Crystal  Space group  System  Method  Result
TiSnS$_{4}$  -  (110)-cut slab, around 8 Å in thickness, indices relative to the ordered structure's axes  HSE06  EA 5.2 eV
ZnSiS$_{3}$  Cc, #9  (0 1 0) face, 22.2 Å slab  HSE06@PBE  calculated direct gap E$_{g}$,dir 3.135 eV